DFT results

| Crystal | Space group | System | Theory | Remark | Result |
|---|---|---|---|---|---|
| Nb₄VMo | P-3m1, No. 164 | - | r2SCAN meta-GGA | - | resistivity at 300 K 27.6 μΩ cm |
| TiIr₂In | I4/mmm, No. 139 | with the lattice vectors of HfIr₂In | DFT (PBEsol) | - | resistivity at 300 K 16.6 μΩ cm |
| BaAgAuF6 | C2 | +6.75% shear strain between [001] and [010] | r2SCAN meta-GGA | - | lowest optical phonon at the zone centre (negative if imaginary) 55.15 cm⁻¹ |
| CuAgSb | P4/nmm, No. 129 | - | r2SCAN meta-GGA | - | density of states within about 0.2 eV of the Fermi level 0.335 states/eV per atom |
| Mg₃Sn₃S₄Se₂ | P3m1, No. 156 | - | HSE06 hybrid DFT | doubtful: it includes the strain energy of another functional's geometry | formation energy -0.87 eV per atom |
| ScCuS2 | P-421m | - | MACE-MPA-0 (machine-learned potential) | - | lowest optical phonon at the zone centre (negative if imaginary) 77.87 cm⁻¹ |
| In₄AlP₃Sb₂ | Imm2, No. 44 | with the lattice vectors of In₄AlAs₃Sb₂ | r2SCAN meta-GGA | without LO-TO splitting | highest zone-center phonon frequency 344 cm⁻¹ |
| ScCuSeTe | R-3m, No. 166 | - | DFT (PBEsol) | without LO-TO splitting | highest zone-center phonon frequency 255 cm⁻¹ |
| Hg₂Zn₃SSe₄ | R3m, No. 160 | +1.2% (11-20) biaxial strain | HSE06 hybrid DFT | - | calculated band gap 0.71 eV |
| CaZnW₂O₈ | I-4, No. 82 | - | HISS | - | calculated band gap 5.21 eV |
| HfNi₅ | Cmmm, No. 65 | with the lattice vectors of HfPd₅ | MACE-MPA-0 (machine-learned potential) | - | lowest optical phonon at the zone centre (negative if imaginary) 56.17 cm⁻¹ |
| Sn₃HgPb₂S₆ | P-31m, No. 162 | - | DFT-LDA | - | volume 23.8 Å³ per atom |
| CsZnP | P6₃/mmc, No. 194 | - | HSE06 hybrid DFT | - | calculated band gap 1.18 eV |
| Hf₃Te₂ | I4/mmm, No. 139 | - | rVV10 | - | volume 25.6 Å³ per atom |
| Al₂B₃P₄As | R3m, No. 160 | - | DFT-LDA | - | mean electron effective mass 0.38 electron masses |
| CoNiZnGe | I-4m2 | - | r2SCAN meta-GGA | - | density of states within about 0.2 eV of the Fermi level 0.530 states/eV per atom; mean Fermi velocity 4.389 10⁵ m/s |
| Hf2ZrGa3Al6 | Fmmm | at 6 GPa | r2SCAN meta-GGA | - | volume 16.4 Å³ per atom |
| KAuS | Cmcm, No. 63 | - | r2SCAN+D4 | doubtful: it includes the strain energy of another functional's geometry | formation energy -0.88 eV per atom |
| InGa₂AsSb₂ | P3m1, No. 156 | -3.6% (0001) biaxial strain | DFT-LDA | - | volume 26.5 Å³ per atom |
| Ca₂FeH₆ (dicalcium iron hexahydride) | Fm-3m, No. 225 | - | DFT (PBEsol) | doubtful | hole mass (harmonic mean over directions) 9.177 m_e |
| CuZnSb | Cmcm, No. 63 | with the lattice vectors of CuZnBi | r2SCAN+rVV10 | - | lowest optical phonon at the zone centre (negative if imaginary) 56.83 cm⁻¹ |
| In₂Al₄P₅As | P3m1, No. 156 | - | DFT (PBEsol) | - | calculated band gap 1.15 eV |
| GeSiC | Imm2, No. 44 | uniaxial strain ∥ [100]: +3%, transverse dimensions constant | GFN1-xTB (tight binding) | without LO-TO splitting | highest zone-center phonon frequency 535 cm⁻¹ |
| Sc₂In₂GaN₅ | R-3m, No. 166 | - | DFT (PBEsol) | - | mean electron effective mass 0.45 electron masses |
| Ti₃Ru₄Pt | Pmmm, No. 47 | - | LAK | - | calculated band gap 0.00 eV |
| Sc3RuPt2 | P4/mmm | - | SCAN | doubtful: it includes the strain energy of another functional's geometry | formation energy -1.29 eV per atom |
| Zn₃Zr₂TiN₆ | C2/m, No. 12 | - | r2SCAN meta-GGA | - | formation energy -0.99 eV per atom |
| Rb₂KPdCl₆ | I4/m, No. 87 | - | PET-MAD-S 1.6 (machine-learned potential) | - | formation energy -1.60 eV per atom |
| ZnAl2SnO6 | R3 | - | DFT (PBEsol) | - | volume 9.8 Å³ per atom |
| CoCuPd₈ | Cmmm, No. 65 | under 9 GPa | vdW-DF | - | net magnetic moment 0.38 μB per atom |
| In₄Ga₂P₃As₃ | P3m1, No. 156 | under 4 GPa | PET-OMat-S (machine-learned potential) | without LO-TO splitting | highest zone-center phonon frequency 366 cm⁻¹ |
| Sr₂PtCoSi₂ | P-4m2, No. 115 | - | DFT (PBEsol) | - | formation energy -0.64 eV per atom |